half-Heusler PdTiGe, neutral V_Pd, 48 atoms per supercell by DFT-r2SCAN → mean outward shift of the defect site's first shell of neighbours -0.165 Å, largest shift of a host atom 0.246 Å
Na3GaI4 (space group I4/mmm), Sn substituting for Ga, 1 in 4 by DFT-r2SCAN (remark: doubtful) → net spin moment of the cell 0.333 μB, largest spin moment on one atom 0.159 μB
ZrVB4 (space group P6/mmm), Y substituting for Zr, 1 in 4 by DFT-PBEsol → density of states within about 0.4 eV of the Fermi level 0.285 states/eV per atom
HfSeH2 (space group R3m), neutral Hf vacancy, 32-atom cell, from the pure elements by DFT (LDA) (remark: doubtful: it includes the strain energy of another functional's geometry) → defect formation energy 6.51 eV
TiTaIr2 (space group P4/mmm), (110) surface, 10.2 Å film by DFT-PBEsol → surface energy 2.78 J/m2
Au2Mg4Ca(001) surface (space group P42/mnm), 11.1 Å thick by v2-sregTM → work function 3.73 eV
Sn4S4Se3Te (space group Cm), Ga substituting for Sn (site 3 of 3), 1 in 8 by DFT-r2SCAN → theoretical gap between filled and empty levels 0.000 eV
Ge5S2Se2Te(11-20) surface (space group R3m), 5.9 Å thick by r2SCAN+SOC (remark: doubtful: it includes the strain energy of another functional's geometry) → surface energy 0.31 J/m2
Cu2Pd7 (space group P-31m) by DFT-HSE06 → energy of formation -0.10 eV/atom
SrAl2P2 (space group P63/mmc), neutral P vacancy, 40-atom cell, from the pure elements by DFT-HSE06 (remark: doubtful: it includes the strain energy of another functional's geometry) → defect formation energy 3.76 eV
BaSrPd2Ga2 (space group P-3m1), neutral Ba interstitial, 24-atom cell by DFT-PBEsol → density of states within about 0.4 eV of the Fermi level 0.632 states/eV per atom
Ga3RhIr2Fe3Ti2Hf (space group Cm) by OFR2 → density of states within about 0.4 eV of the Fermi level 0.303 states/eV per atom
Zr3TiIn3Se8 (space group R-3m), neutral Zr vacancy, 30-atom cell by DFT-HSE06 → density of states within about 0.4 eV of the Fermi level 0.256 states/eV per atom
AlRuCrHf(110) surface (space group F-43m), 19.8 Å thick by AM05 → largest spin moment on one atom 3.123 μB
ZnKB3O6 (space group P-1) by DFT-HSE06 → theoretical widest gap near the Fermi level 6.282 eV, theoretical gap between filled and empty levels 6.282 eV
W4BaO12 (space group Im-3m), P_O, substitution level 1/24 by DFT-PBEsol → density of states within about 0.4 eV of the Fermi level 0.194 states/eV per atom
Al3Ca2(100) surface (space group Fdd2), 5.1 Å thick by TASK → work function 2.20 eV
CaHgO2 (space group P63/mmc), (11-20) surface, 5.3 Å film by HISS → theoretical smallest direct gap 4.316 eV
Fe2La2GeSi (space group P4mm), neutral Fe_Ge, 24 atoms per supercell by DFT-r2SCAN → spin polarisation near the Fermi level -46.00 %, largest spin moment on one atom 2.853 μB
BaSr5Au4Zn4As8 (space group C2/m) by PET-MAD-S 1.6+D3(BJ) (machine-learned potential) → bulk modulus 59 GPa
Ga2CoMg(010) surface (space group P21/c), 3.6 Å thick by HISS (remark: doubtful: it includes the strain energy of another functional's geometry) → surface energy 1.29 J/m2
Co4RuZr5(110) surface (space group P4/mmm), 4.5 Å thick by r2SCAN+rVV10 → work function 3.92 eV
GaAlAsSb (space group Cm), (010) surface, 5.3 Å film by r2SCAN+D3(BJ) → work function 4.34 eV
Al3Cu2PdZr3 (space group P-62m) by DFT-HSE06 → density of states within about 0.4 eV of the Fermi level 0.413 states/eV per atom